DFT results

wurtzite gallium mononitride [P63mc], gallium self-interstitial, N↑ − N↓ equivalent to 0 μB at q = +3 and 1 μB at q = +2; HSE06 + one-dimensional multiphonon theory (remark: from an extrapolated curve; near or past the s-wave limit, so it only shows fast capture; such values missed their lab check badly, and real capture can be far faster); direct multiphonon electron capture cross-section at 300 K, charge state +3 1.4e-12 cm²; direct multiphonon electron capture cross-section at 150 K, charge state +3 1.8e-12 cm²; direct multiphonon electron capture cross-section at 450 K, charge state +3 1.3e-12 cm²; electron capture coefficient Cn at 300 K by direct multiphonon capture, initial charge state +3 3.7e-05 cm³/s; activation energy of the electron capture cross-section near 300 K, charge state +3 -0.01 eV
beta-trisilicon tetranitride, chromium at the silicon position, N↑ − N↓ equivalent to 1 μB at q = +1 and 2 μB at q = 0; HISS + one-dimensional multiphonon theory with HSE06 coupling (remark: such values missed their lab check badly, and real capture can be far faster); direct non-radiative multiphonon capture cross-section for holes at 300 K, defect initially in charge state 0 2.6e-17 cm²
germanium-I, vacancy adjacent to a substitutional antimony dopant, N↑ − N↓ equivalent to 2 μB at q = -1 and 1 μB at q = -2; HSE06 + one-dimensional multiphonon theory (remark: the spin is unsure; depends on the cell's size; from an extrapolated curve; other routes probably dominate; such values missed their lab check badly, and real capture can be far faster); direct non-radiative multiphonon capture cross-section for holes at 300 K, defect initially in charge state -2 3.1e-21 cm²; direct non-radiative multiphonon capture cross-section for holes at 150 K, defect initially in charge state -2 2.1e-24 cm²; direct non-radiative multiphonon capture cross-section for holes at 450 K, defect initially in charge state -2 2e-19 cm²; Cp (300 K, direct multiphonon capture, defect charge q = -2 before capture) 5.8e-14 cm³/s; Ea of the hole-capture cross-section σp(T) around 300 K (initial charge state q = -2) 0.28 eV
4H-carborundum [P63mc], magnesium at the silicon position, Si(k) site, total magnetization 2 μ_B (q = 0) and 1 μ_B (q = -1); HSE06 + one-dimensional multiphonon theory (remark: the carrier changes its orbital on the way; from an extrapolated curve; such values missed their lab check badly, and real capture can be far faster); direct non-radiative multiphonon capture cross-section for holes at 300 K, defect initially in charge state -1 1.1e-14 cm²; direct non-radiative multiphonon capture cross-section for holes at 150 K, defect initially in charge state -1 1.7e-14 cm²; direct non-radiative multiphonon capture cross-section for holes at 450 K, defect initially in charge state -1 9.4e-15 cm²; Cp (300 K, direct multiphonon capture, defect charge q = -1 before capture) 9.6e-08 cm³/s; Ea of the hole-capture cross-section σp(T) around 300 K (initial charge state q = -1) -0.01 eV
alpha-quartz silicon(IV) oxide, interstitial hydrogen adjacent to hafnium at the silicon position, μ_tot(q = 0) = 1 μB, μ_tot(q = -1) = 0 μB, q = 0 in a metastable atomic configuration; HSE06 + one-dimensional multiphonon theory (remark: one charge is never the lowest (negative U); one vibration describes it poorly; near or past the s-wave limit, so it only shows fast capture; depends on where the coupling is taken; such values missed their lab check badly, and real capture can be far faster); direct multiphonon electron capture cross-section at 300 K, charge state 0 1.8e-14 cm²; direct multiphonon electron capture cross-section at 150 K, charge state 0 1.8e-14 cm²; direct multiphonon electron capture cross-section at 450 K, charge state 0 2e-14 cm²; electron capture coefficient Cn at 300 K by direct multiphonon capture, initial charge state 0 3e-07 cm³/s; activation energy of the electron capture cross-section near 300 K, charge state 0 0.00 eV
diamond cubic elemental silicon, interstitial cadmium, μ_tot(q = +1) = 1 μB, μ_tot(q = 0) = 0 μB, q = +1 in a metastable atomic configuration; HSE06 + one-dimensional multiphonon theory (remark: one charge is never the lowest (negative U); one vibration describes it poorly; such values missed their lab check badly, and real capture can be far faster); direct non-radiative multiphonon capture cross-section for holes at 300 K, defect initially in charge state 0 1.7e-17 cm²; direct non-radiative multiphonon capture cross-section for holes at 150 K, defect initially in charge state 0 5e-20 cm²; direct non-radiative multiphonon capture cross-section for holes at 450 K, defect initially in charge state 0 9.9e-17 cm²; Cp (300 K, direct multiphonon capture, defect charge q = 0 before capture) 2.6e-10 cm³/s; Ea of the hole-capture cross-section σp(T) around 300 K (initial charge state q = 0) 0.14 eV
monoclinic hafnium(IV) oxide [P21/c], interstitial fluorine, μ_tot(q = +1) = 2 μB, μ_tot(q = 0) = 1 μB, q = +1 in a metastable atomic configuration; HISS + one-dimensional multiphonon theory with HSE06 coupling (remark: the same atoms are lower as another defect; the host also self-traps holes; from an extrapolated curve; near or past the s-wave limit, so it only shows fast capture; such values missed their lab check badly, and real capture can be far faster); direct non-radiative multiphonon capture cross-section for holes at 300 K, defect initially in charge state 0 2.3e-14 cm²
beta-gallium sesquioxide [C2/m], platinum at the gallium position, Ga sublattice position coordinated by 6 O atoms, mean separation 2.00 Å, total spin magnetization 1 μB (charge state 0), 0 μB (charge state -1); HISS + one-dimensional multiphonon theory with HSE06 coupling (remark: such values missed their lab check badly, and real capture can be far faster); direct multiphonon electron capture cross-section at 300 K, charge state 0 4.9e-17 cm²
m-zirconium(IV) oxide, rhenium at the zirconium position, N↑ − N↓ equivalent to 1 μB at q = -4 and 0 μB at q = -5; DD-r²SCAN + one-dimensional multiphonon theory with HSE06 coupling (remark: one charge is never the lowest (negative U); the repulsion is overstated; such values missed their lab check badly, and real capture can be far faster); direct multiphonon electron capture cross-section at 300 K, charge state -4 4.1e-21 cm²
ZB gallium monoarsenide, platinum at the gallium position, N↑ − N↓ equivalent to 0 μB at q = -1 and 1 μB at q = -2; HSE06 + one-dimensional multiphonon theory (remark: the spin is unsure; a lower electronic state was found; the carrier changes its orbital on the way; such values missed their lab check badly, and real capture can be far faster); direct multiphonon electron capture cross-section at 300 K, charge state -1 1.9e-17 cm²; direct multiphonon electron capture cross-section at 150 K, charge state -1 2.1e-17 cm²; direct multiphonon electron capture cross-section at 450 K, charge state -1 1.6e-17 cm²; electron capture coefficient Cn at 300 K by direct multiphonon capture, initial charge state -1 9e-10 cm³/s; activation energy of the electron capture cross-section near 300 K, charge state -1 -0.01 eV
InGaZnO4 [P2/m], S on O's site, with its cations ordered, on the O site with 2 Ga + 2 Zn neighbours at a mean 2.03 Å, net spin 1 μB at charge +1 and 0 μB at charge 0, in a metastable form at charge 0; r²SCAN + one-dimensional multiphonon theory with HSE06 coupling (remark: one charge is never the lowest (negative U); other routes probably dominate; depends on where the coupling is taken; such values missed their lab check badly, and real capture can be far faster); direct multiphonon electron capture cross-section at 300 K, charge state +1 1.8e-19 cm²
bixbyite In2O3 [Ia-3], Sc on In's site, on the In site with 6 O neighbours at a mean 2.19 Å, net spin 1 μB at charge +1 and 0 μB at charge 0; HISS + one-dimensional multiphonon theory with HSE06 coupling (remark: other routes probably dominate; such values missed their lab check badly, and real capture can be far faster); direct multiphonon electron capture cross-section at 300 K, charge state +1 1.4e-20 cm²